Calculated properties

1. Ti₃MoAl₂ (P3̄m1, No. 164): HSE06 (remark: doubtful: it includes the strain energy of another functional's geometry) ΔEf -0.44 eV per atom